{"compound": "added Ga atom in a-Ni55W45", "system": "relaxed from the largest voids, mean over sites", "method": "DFT-r2SCAN", "remark": "a learned potential made the glass", "net Bader charge on Ga in the relaxed resting position [e]": 0.10, "volume enclosed by the zero-flux surfaces around Ga at its equilibrium site [Å3]": 12.5, "on-site magnetic moment of gallium in its relaxed configuration [μ_B]": 0, "minimum interatomic distance to Ga at its resting site [angstrom]": 2.36}
{"compound": "zinc-blende GaP", "space_group": "F-43m", "system": "Sn on P's site, charge -1, atom: Ga with 3 P at 2.36 Å and 1 Sn at 2.50 Å, 2.5 Å from the defect", "method": "DFT-r2SCAN", "ground-state Bader charge of Ga [e]": 0.56, "change in Ga Bader charge relative to the perfect crystal [e]": -0.24}